At the harmonic transition-state theory on RPBE//rev-vdW-DF2 level, the surface step Si₃H₈* → SiH₃SiH₂* + SiH₃* on Si-terminated tetragonal WSi₂(112) with a preadsorbed Cl coverage of 8.0 nm⁻² (supercell area of 1.24 nm²) (remark: the layer has a lower arrangement that the search missed; the surface itself rearranges; counts from the reactant's rearranged layer; the top may be too high, as its layer is in a higher form than the reactant's; may include a further rebuilding of the surface) shows a base-10 logarithm of the reaction probability per incident gas molecule at 300 °C, if not blocked by the layer of -39.9.
According to r2SCAN meta-GGA, Zn on Hf's site near the interface of amorphous HfO2 on amorphous InGaZn4O7 (1.9 Å into the amorphous HfO2 from interface 2, at a site bonded to 8 O) (remark: one site in one model; a metastable level in HSE06; includes a wider rearrangement of the stack; a charge may be bound only by the small cell; the same calculation in HSE06 missed its lab check) has a trap energy E_T − E_V for the -1/-2 transition, with respect to the a-InGaZn₄O₇ valence band of 0.44 eV.
According to DD-RSH-CAM, a Co_{Ti} center in anatase titania has a nearest-neighbour Co–O distance, charge state -3 of 2.03 Å and a displacement of Co from the lattice site in charge state -3 of 0.02 Å.
According to CCSD(T) with measured sublimation enthalpies and rev-vdW-DF2's formation energy of the solid, the reaction 1/2 [ScCl3]2(g) + 5/4 Si2H6(g) → ScSi(s) + 3/2 SiCl2(g) + 15/4 H2(g) has a change in enthalpy on reaction, ΔH, at 298 K of 3.15 eV.
At the r2SCAN+rVV10//rev-vdW-DF2 level, HCl on Si-terminated NiSi₂(111) with 15.6 Ni atoms per nm² preadsorbed (supercell area of 1.15 nm²) (remark: the same calculation in rev-vdW-DF2 missed its lab check on clean surfaces) shows an energy of adsorption (negative = exothermic) of -0.51 eV.
At the LAK on r2SCAN geometries level, rutile GeO₂ (P42/mnm) with Ta at 6.25% of the Ge positions and a dopant density of 2.2 × 10²¹ /cm³ (neutral dopants in a periodic supercell, undoped r2SCAN lattice parameters, without SOC) (remark: not checked against measurements) shows a conduction band velocity renormalization v/v_undoped at the nominal Fermi level for one electron per dopant (corrected for Brillouin-zone folding) of 0.99, a conduction-band unfolding weight at the nominal Fermi energy for one electron per impurity of 91 %, a Ta character of the conduction band at the Fermi level corresponding to one electron per dopant of 1.3 % and a CB weight on replaced host atom (undoped, at E_F for n = N_dopant) of 3.4 %.
At the PBEsol on r2SCAN geometries level, a recoiling P atom in InP (F-43m) (bonded to 4 In, 144-atom cell at 0 K, kicked along [-0.2 -1 -0.57], 29° from pointing at a bonded neighbour, on a line that passes 1.2 Å from the In atom 2.2 Å ahead, one trajectory after a recoil of 14.3 eV) (remark: not checked against measurements) shows a maximum potential energy along the trajectory relative to the perfect crystal of 10.83 eV.
At the r2SCAN meta-GGA level, interstitial B near the interface of SiO2 on Si3N4 (1.1 Å into the amorphous Si3N4 from interface 2, bonded to 1 N + 2 O at charge +3, bonded to 1 N + 1 O + 1 Si at charge -1, Fermi level at the VBM of amorphous Si3N4, against α-rhombohedral B) (remark: one site in one model; not checked against measurements) shows a formation energy of the +1 charge state of 0.88 eV.
At the optB88-vdW//rev-vdW-DF2 level, the reaction AlH(CH3)2* → AlH(CH3)* + CH3* on Al-terminated γ-TiAl(110) precovered with 8.8 Cl per nm² (supercell area of 1.37 nm²) (remark: the same calculation in rev-vdW-DF2 missed its lab check on clean surfaces' barriers; the layer has a lower arrangement that the search missed; the surface itself rearranges; counts from the reactant's rearranged layer; the top may be too high, as its layer is in a higher form than the reactant's; the search may have missed a lower arrangement of the layer; may include a further rebuilding of the surface; the layer is metastable; it binds differently on the clean surface; the clean surface's value is doubtful) shows a transition-state destabilization relative to the clean surface, both energies referenced to the gas (positive = less stable) of 0.41 eV.
At the LAK on r2SCAN geometries level, an O atom (bonded to 1 In and 3 Zn; 3.94 Å from the defect) at interstitial H (charge -1; as H on metal; nearest metals Zn at 1.7 Å, Zn at 2.0 Å, In at 2.0 Å, In at 2.8 Å and Zn at 3.3 Å) in In-Zn-O in the amorphous phase (In:Zn at. ratio 1:2) (remark: such values missed their lab check; a learned potential made the glass; it may ionize in a larger cell; usually not the lowest form at this charge) shows an oxygen-17 quadrupolar coupling C_Q of 1.73 MHz.
At the RPBE level, PtCoO2 (R-3m) (delafossite structure, in shear on (0001) along [01-10], other stresses relaxed) shows a true shear stress τ at γ = 36.8% of 24.7 GPa and a true shear stress τ at γ = 38.5% of 13.1 GPa.
At the HSE06 (partly with r2SCAN force constants) + T-matrix and Boltzmann transport level, a Feᵢ center in GaN (gallium(III) nitride) (q = +2, S = 4/2, without phonon–carrier scattering, n_def = 1×10²⁰ cm⁻³) (remark: the same calculation in r2SCAN missed its lab check on dopants that give free carriers; the defect's scattering is probably a little low; leaves out scattering by the defect's spin or reorientation; the force constants are rough) shows an average inverse phonon lifetime due to defects at 1 THz of 0.18 ns⁻¹, an average inverse phonon lifetime due to defects at 1.5 THz of 1.2 ns⁻¹, an average inverse phonon lifetime due to defects at 2 THz of 5.7 ns⁻¹, an average inverse phonon lifetime due to defects at 3 THz of 72 ns⁻¹, an average inverse phonon lifetime due to defects at 4 THz of 120 ns⁻¹ and an average inverse phonon lifetime due to defects at 6 THz of 110 ns⁻¹.
According to rev-vdW-DF2, an ordered monolayer of the phosphonic acid C11H26NO3P (R-PO(OH)2 → RPO3H* + ½ H2, R = 11-aminoundecyl) on Ir(111) (clean surface) (areal density 5.24 nm⁻², 1-molecule supercell) (remark: this kind of calculation missed its lab check; such changes were mostly too negative) has a work-function modification Δϕ due to the coating of -3.04 eV.
According to r2SCAN+rVV10, initially clean Ru(10-10) after adsorption of 6.5 S atoms per nm² (0.92 nm² supercell) (remark: from a provisional projection; r2SCAN+rVV10's magnetism here may be an artefact) has an ICOHP(S-Ru), mean for added S bonded to 3 Ru of -3.19 eV and an average S–Ru ICOBI of added S atoms coordinated to 3 Ru of 0.55.
According to transition-state theory on r2SCAN+rVV10, a single Rh adatom at a B step (with a triangular microfacet) of Au(111) (remark: this method missed its lab check on barriers; the adatom is metastable, as it's lower once it enters or rearranges the surface; functionals disagree on its spin) has a Γ_hop per path on the terrace at 25 °C of 2.3e+10 s⁻¹ and a Γ_hop per path on the terrace at 100 °C of 5.7e+10 s⁻¹.
According to LAK ΔSCF on r2SCAN geometries, an O atom (neighbours Ga at 1.91 Å (which has 6 O), In at 2.06 Å (5 O), In at 2.12 Å (6 O)) in amorphous In-Ga oxide (In:Ga = 2:1) (defect-free, quenched sample 5) (remark: not checked against measurements; a learned potential made the glass) has a ΔBE(O 1s) relative to the O mean in the defect-free film of -0.49 eV.
According to r2SCAN+rVV10, GaN (wurtzite), Mg content 25% and Mo content 8.33% of cation sites (no applied stress, one quasirandom Ga₃₂Mg₁₂Mo₄N₄₈ supercell, single-domain homogeneous reversal by way of the h-BN-type structure) (remark: an electronic state is unsure) has a volume per cation site (TS) of 22.80 Å³ and a c/a at the transition state of 1.343.
According to r2SCAN+rVV10 on r2SCAN geometries, the recoil ejection of O from the surface of O/TiN(100) at a coverage of 8.4 atoms/nm² on the initially bare surface (PKA: outermost O with 2 O–Ti bonds to the surface, direction: outward normal, cell: 0.71 nm², temperature: 0 K) (remark: not checked against measurements) has an energy required to fully detach neutral O without re-optimisation of any atomic positions of 8.81 eV.
According to r2SCAN+rVV10, the reaction O-AlMeCl* + H2O2 → O-AlCl(OMe)* + H2O (oxidant's insertion; following O-H* + AlMe2Cl → O-AlMeCl* + CH4; the grafted Al is bonded to one O and two OH of the surface) on hydroxylated α-Al2O3(0001), with 15.3 bridging OH per nm² (1.37 nm² cell) (remark: not checked against measurements) has a binding energy of the reactant to the surface (negative if bound) of -0.87 eV, a final-state energy with the by-product desorbed, referenced to the isolated reactants of -4.22 eV, an energy of reaction with all products still adsorbed, relative to the isolated reactants of -4.86 eV and an E_des of the gas-phase product of 0.64 eV.
According to DFT (PBEsol), the band of the Mo-F stretch of F bonded to Al and Mo (the 2nd highest in wavenumber of 3 such; one mode per cell) at the reacting site after the step MoF6 → MoF5* + F* on bare Al(111) (1.1 nm² cell) (remark: not checked against measurements; the product may have lower forms) has an IR intensity per cell from the dynamic dipole normal to the surface of 0.1 km/mol.
According to r2SCAN+rVV10, the band of the twist of NH2 bonded to two Si (mixed with the Mo-N stretch of N bonded to Mo and Si; one mode per cell) at the reacting site after the step N-H* + MoCl5 → N-MoCl4* + HCl on β-Si₃N₄(0001) (NH₂: 6.0 nm⁻², NH: 6.0 nm⁻²) (1.5 nm² surface cell) (remark: not checked against measurements; other bonds also changed, which the equation doesn't show; the product may have lower forms) has an IR intensity per cell from the dynamic dipole normal to the surface of 65 km/mol.
At the HSE06 on r2SCAN geometries level, an O atom (bonded to 4 In; 3.36 Å from the defect) at interstitial H (charge -1; as a hydroxyl; nearest metals In at 2.5 Å, In at 2.6 Å, In at 2.7 Å, In at 2.9 Å and In at 3.0 Å) in In₂O₃ in the amorphous state (remark: such values missed their lab check; a learned potential made the glass; it may ionize in a larger cell; metals trap two of the electrons, and in HSE06 such forms are almost never as stable as charge +1) shows an oxygen-17 quadrupolar coupling C_Q of 2.52 MHz.
At the DFT-LDA level, wurtzite Al₀.₆₇Sc₀.₃₃N in which Si replaces 4.17% of the cations and C replaces 4.17% of the anions (no applied stress, one quasirandom Al₃₀Sc₁₆Si₂C₂N₄₆ supercell, single-domain homogeneous reversal by way of the h-BN-type structure) (remark: the same calculation in r2SCAN+rVV10 missed its lab check; real films switch at far lower fields) shows an E_c (intrinsic, max. path slope, forward) of 10.5 MV/cm and a theoretical intrinsic coercivity from the steepest slope of the polarization-reversal path, backward of 9.0 MV/cm.
According to CCSD(T)//ωB97X-D3(BJ), the gas-phase dissociative electron attachment e⁻ + PtCp(OH) → PtCp + OH⁻ (remark: not checked against measurements) has a 0 K thermochemical limit for the reaction of 2.18 eV.
According to r2SCAN+rVV10//rev-vdW-DF2, the reaction Cu(hfac)(cod)* → Cu(cyclo[CH2CH2CHCHCH2CHCHCH])(hfac)* + H* on Al-terminated θ-CuAl2(001) precovered with 15.9 Al per nm² (1.83 nm² cell, cod: 1,5-cyclooctadiene, hfac: hexafluoroacetylacetonate) (remark: the same calculation in rev-vdW-DF2 missed its lab check on clean surfaces' barriers; the surface itself rearranges) has a transition-state energy relative to the adsorbed reactant of 1.65 eV.
According to r2SCAN meta-GGA, an O atom (bonded to 2 In, 1 Ga and 1 Zn; 3.68 Å from the defect) at an O vacancy with one H 4.1 Å away (charge -1; as H on metal; the missing O was bonded to 3 In and 1 Ga; the metals nearest to the vacant site are In at 1.6 Å, In at 1.7 Å, In at 2.5 Å, In at 3.3 Å and In at 3.4 Å) in amorphous In-Ga-Zn oxide (In:Ga:Zn = 4:1:1) (remark: such values missed their lab check; a learned potential made the glass; it may ionize in a larger cell; metals trap two of the electrons, and in HSE06 such forms are almost never as stable as charge +1) has an oxygen-17 quadrupolar coupling C_Q of 4.55 MHz and a η (EFG) of 0.78.
According to r2SCAN meta-GGA, an O atom (neighbours Zn at 1.85 Å (which has 3 O), Zn at 1.89 Å (4 O), Zn at 1.89 Å (4 O); 3.74 Å from the defect) at an O vacancy (charge 0; the missing O was bonded to 1 In and 3 Zn; nearest metals Zn at 1.8 Å, Zn at 1.9 Å, In at 2.2 Å, Zn at 2.8 Å and Zn at 3.4 Å) in In-Zn-O in the amorphous phase (In:Zn at. ratio 1:3) (remark: not checked against measurements; a learned potential made the glass; with the core hole its sign may differ) has an initial-state chemical shift of the O 1s binding energy from its mean in the defect-free film of -0.12 eV and an O 1s binding energy shift without final-state effects, relative to the same atom in the absence of the defect of -0.40 eV.
At the LAK with a full core hole on r2SCAN geometries level, an O atom (neighbours In at 2.04 Å (which has 6 O), In at 2.08 Å (6 O), In at 2.19 Å (6 O)) in amorphous indium gallium zinc oxide with an atomic ratio of In:Ga:Zn = 3:1:2 (pristine, quenched model 7, 1 eV broadening, energies calibrated against the measured ZnO peak) (remark: not checked against measurements; a learned potential made the glass) shows a X-ray absorption cross-section σ at O K-edge peak 1 of 2 of 1.12 Mb and a cross section at the 2nd of 2 maxima in the O K-edge NEXAFS of 0.75 Mb.
According to LAK on r2SCAN geometries, a Zn atom (bonded to 4 O at 1.94 to 2.02 Å) in amorphous indium gallium zinc oxide with an atomic ratio of In:Ga:Zn = 2:1:3 (pristine, quenched model 5) (remark: such values missed their lab check; a learned potential made the glass) has a ⁶⁷Zn NQCC (C_Q) of -19.3 MHz.
According to HSE06 hybrid DFT, Zn on Si's site in ZrSiO4 (I41/amd) (remark: the host's gap may be too narrow) has a (-/2-) charge transition level above the VBM of 1.46 eV and a (-/2-) charge transition level below the CBM of 5.00 eV.
At the CCSD(T)//ωB97X-D3(BJ) level, the gas-phase dissociative electron attachment e⁻ + Si(SiMe3)Cl3 → SiCl3 + SiMe3⁻ (remark: not checked against measurements) shows a 0 K thermochemical limit for the reaction of 2.70 eV.
At the LAK on r2SCAN geometries level, a Zn atom (bonded to 4 O at 1.94 to 2.03 Å) in Ga-Zn-O in the amorphous phase (Ga:Zn at. ratio 1:1) (pristine, quenched model 5) (remark: such values missed their lab check; a learned potential made the glass; the sign means little, as η is near 1) shows a ⁶⁷Zn NQCC (C_Q) of 17.1 MHz.